DFT results

TiNb2Ge2 (P4/mbm) / DFT-PBEsol (remark: doubtful: two programs disagree under PBEsol) / imaginary part of the refractive index at 589 nm: 2.931
BeCdSn2As4 (I-4) / DD-RSH-CAM / calculated widest DOS gap near the Fermi level EF: 0.740 eV / calculated electronic gap between occupied and empty levels: 0.740 eV
W₂As₃ (C2/m), Li incorporated on the W sublattice (6-fold site), substitution level 1/12 / DFT-PBEsol / ΔE_sub: 0.47 eV
NiAs-type SnCu (P6₃/mmc), Mn incorporated on the Sn sublattice, substitution level 1/16 / DFT-r2SCAN / lattice parameter along the a axis: 4.118 Å / c lattice constant: 5.008 Å / average distance from the dopant site to its 6 nearest neighbors: 2.689 Å / change in average atomic volume: -1.119 %
Mo₂Ru₃Ni (P6̄m2), W incorporated on the Mo sublattice, 25% W-doped / DFT-PBEsol (remark: doubtful) / cell spin magnetic moment: 0.000 μB / maximum site-projected spin moment: 0.000 μB / spin polarization near the Fermi level: -5.13 %
Ag₂In (P6̄m2), Sn incorporated on the In sublattice (site 1 of 3), substitution level 1/16 / r²SCAN+SOC (remark: doubtful: it includes the strain energy of another functional's geometry) / ΔE_sub: 0.47 eV
(101) Sr₂Sb₂Te surface (I4/mmm), 16.6 Å thick film / HISS (remark: doubtful: it includes the strain energy of another functional's geometry) / surface energy σ: 0.31 J m-2
(112̄0) CaAg₂S₂ surface (P3̄m1), 4.1 Å thick film / DFT-r2SCAN / surface energy σ: 0.61 J m-2
(010) Mg₂GeO₄ surface (Pbam), 9.0 Å thick film / DFT (LDA) (remark: doubtful: it includes the strain energy of another functional's geometry) / surface energy σ: 1.73 J m-2
La₂Zn₄Ge₂CN (C2/m) / DFT-PBEsol / electronic DOS in a window of about ±0.4 eV centered on the Fermi energy: 0.263 states/eV per atom / excess enthalpy over a mechanical mixture of Cmcm LaZn₂GeN and Cmcm LaZn₂GeC: -7.112 meV/atom
Ti7Co3 (P63mc), neutral Ti vacancy (site 3 of 3), 40-atom cell, Ti-rich / DFT-PBEsol / defect formation enthalpy ΔHf: 2.10 eV
(101̄0) Ni₂CuIn₂ surface (P3̄m1), 3.6 Å thick film / DFT-r2SCAN / mean NN distance: 2.433 Å / geometric slab thickness excluding atomic radii: 2.665 Å / shortest nearest-neighbor distance: 2.359 Å
CaRh₂P₂ (I4/mmm), Pt incorporated on the Rh sublattice, substitution level 1/10 / DFT-r2SCAN / ΔE_sub: 0.62 eV
Ag4In5 (C2/m), Zn substituting for In (10-fold site), 1 in 15 / DFT-r2SCAN / ΔE_sub: 0.12 eV
ScRu4Sn6 (I-42m), (001) surface, 4.9 Å film / DFT-r2SCAN / surface energy σ: 1.49 J m-2
Ag2CdSiS4 (I-42m), (100) surface, 5.5 Å film / DFT-PBEsol / surface energy σ: 0.59 J m-2